Calculated properties

GGA-PBE gives a neutral vacant tungsten site (Vac_W) in a sheet of WSSe (36-atom cell) a calculated largest gap near EF of 0.813 eV and a calculated highest occupied to lowest unoccupied eigenvalue gap of 0.158 eV.